{"formula": "Zn4SeS3", "sg": "P-43m", "case": "Sc on Zn's site, an ordered alloy", "xc": "hybrid DFT (HSE06)", "remark": "this charge state isn't settled", "d_min(Sc–S), q = +1 [Å]": 2.43, "scandium displacement from the lattice site in the +1 charge state [Å]": 0.04, "d_min(Sc–S), q = -1 [Å]": 2.46, "scandium displacement from the lattice site in the -1 charge state [Å]": 0.35}